- MgZr3Pt2PdIn2 [Amm2], (010) surface, 6.5 Å film: DFT-HSE06 mean density of states in a window of roughly ±0.2 eV centred on EF 0.823 states/eV per atom
- LiSc2NbO6 [R3, #146], neutral scandium vacancy defect (site 2 of 2), 40-atom supercell, elemental reference states: DFT-PBEsol energy of formation 13.7 eV
- Nb3Zn [Pm-3n, #223], gallium substitutional on zinc, 1 of 8 replaced: r²SCAN+SOC mean density of states in a window of roughly ±0.4 eV centred on EF 1.186 states/eV per atom
- Fe3PtNi2, slab cut parallel to the (110) plane, ≈7-Å-thick layer, indices in the ordered crystal's lattice basis: DFT-HSE06 work function 4.5 eV
- ordered Y2Se2.5Te0.5 [C2/m, #12]: DFT-HSE06 calculated widest DOS gap near the Fermi level EF 0.943 eV, calculated highest occupied to lowest unoccupied eigenvalue gap 0.943 eV
- KBiSSe [R3m, #160], neutral selenium vacancy defect, 28-atom supercell, elemental reference states: DFT-PBEsol energy of formation 2.1 eV
- Sr4NiPd3In4 [Pm, #6]: DFT-PBEsol calculated Eg 0.0 eV
- ordered LaSe0.5S1.5 [Pc, #7]: MS1 (remark: doubtful: it includes the strain energy of another functional's geometry) LaSe2–LaS2 mixing energy (P21/c endmembers as reference) -5.885 meV/atom
- cinnabar-type HgTe, magnesium substitutional on mercury, 1 of 12 replaced: DFT-PBEsol calculated widest DOS gap near the Fermi level EF 0.385 eV, calculated highest occupied to lowest unoccupied eigenvalue gap 0.385 eV [lab value: undoped HgTe (F-43m): band gap = 0.0 eV (300 K)]
- IrSb2 [P21/c], (001) surface, 6.1 Å film: SCAN (remark: doubtful) work function 4.3 eV
- Hf3Zr2MnGaSb2 [Amm2, #38]: PET-OMat-S (machine-learned potential) Debye temperature from elastic constants 262.3 K
- NbRu3Al2 [P4/mmm, #123]: DFT-PBEsol mean density of states in a window of roughly ±0.4 eV centred on EF 0.482 states/eV per atom
- TiP2O6F2 [P-3m1, #164]: HSE06+D3 atomic volume 13 Å³/atom
- LaY2Sc3O9 [Cm, #8]: SevenNet-0+D3(BJ) (machine-learned potential) atomic volume 13 Å³/atom
- NaCoF3 [Cmcm]: DFT-HSE06 unit-cell parameter a 3.058 Å, lattice parameter b 10.21 Å, unit cell dimension c 7.450 Å, crystallographic density Dx 3.966 g/cm³, ⟨dNN⟩ 2.097 Å, closest atom–atom distance 2.026 Å
- Mg2Y3Au2AgIn [Cm, #8], palladium substitutional on gold, 1 of 6 replaced: DFT-r2SCAN unit-cell parameter a 7.678 Å, lattice parameter b 13.15 Å, unit cell dimension c 4.053 Å, average of the 9 shortest interatomic distances from the doping site 2.990 Å, relative change in volume per atom -0.446 %
- Ba2Sn2S3O3 [Fmmm, #69]: AM05 atomic volume 20 Å³/atom
- V5Cr4Zn [P4/mmm], (110) surface, 4.1 Å film: DFT-HSE06 calculated Eg 0.0 eV
- ZrMoGe [Pnma, #62], (010) surface, thickness t = 7.1 Å: r²SCAN+SOC surface energy σ 2.3 J m-2
- ordered Sn0.5Ge0.5Sb2Te4 [Pm, #6], neutral tellurium vacancy defect (site 2 of 8), 28-atom simulation cell: DFT (LDA) calculated highest occupied to lowest unoccupied eigenvalue gap 0.160 eV
- HfMoO4 [I41/amd], (110) surface, 5.3 Å film: r²SCAN+D3(BJ)-ATM calculated Eg 1.3 eV
- TaAlB [C2/c, #15]: DFT-r2SCAN mean density of states in a window of roughly ±0.4 eV centred on EF 0.332 states/eV per atom
- LaNi2In [P63/mmc, #194], strontium substitutional on lanthanum, 1 of 8 replaced: DFT-r2SCAN (remark: doubtful) ΔE_sub 0.8 eV
- Cd4Zn2S3Te3 [P1, #1], gold substitutional on cadmium (site 3 of 4), 1 of 8 replaced: DFT-r2SCAN ΔE_sub 2.1 eV